Calculations on the gas-phase dissociative electron attachment e⁻ + Si(NEt2)(OMe)3 → Si(NEt2)(OMe)2⁻ + OCH3 with r2SCAN-D4//ωB97X-D3(BJ) (remark: not checked against measurements) yield a thermochemical reaction threshold ΔE(0 K) of 3.74 eV.

Calculations on the gas-phase dissociative electron attachment e⁻ + SnHI3 → SnI3⁻ + H with CCSD(T)//ωB97X-D3(BJ) (remark: not checked against measurements) yield a thermochemical reaction threshold ΔE(0 K) of -1.21 eV.

Calculations on the gas-phase ion-pair formation e⁻ + TiH2Cl → TiHCl⁺ + H⁻ + e⁻ with PBE0-D3(BJ)//ωB97X-D3(BJ) (remark: not checked against measurements) yield a thermochemical reaction threshold ΔE(0 K) of 9.61 eV.

With PBE0-D3(BJ)//ωB97X-D3(BJ), we obtain for the gas-phase electron-impact dissociative ionization e + MoF5(OH) → MoF5⁺ + OH + 2e (remark: not checked against measurements) a thermochemical reaction threshold ΔE(0 K) of 12.80 eV.

Calculations on the gas-phase dissociative ionization e⁻ + PtMe2(cod) → PtMe2⁺ + cod + 2 e⁻ (cod: 1,5-cyclooctadiene) with B2GP-PLYP-D3(BJ)//ωB97X-D3(BJ) (remark: not checked against measurements) yield a thermochemical reaction threshold ΔE(0 K) of 11.11 eV.

Calculations on the gas-phase dissociative electron attachment e⁻ + C2F2 → C2F⁻ + F (parent molecule: difluoroacetylene) with ωB97M-V//ωB97X-D3(BJ) (remark: not checked against measurements) yield a thermochemical reaction threshold ΔE(0 K) of 2.21 eV.

Calculations on the gas-phase ion-pair dissociation e⁻ + SiI3 → SiI2⁺ + I⁻ + e⁻ with B2GP-PLYP-D3(BJ)//ωB97X-D3(BJ) (remark: not checked against measurements) yield a thermochemical reaction threshold ΔE(0 K) of 7.30 eV.

Calculations on the gas-phase dissociative ionization e⁻ + InEt2 → InEt + C2H5⁺ + 2 e⁻ with r2SCAN-D4//ωB97X-D3(BJ) (remark: not checked against measurements) yield a thermochemical reaction threshold ΔE(0 K) of 9.18 eV.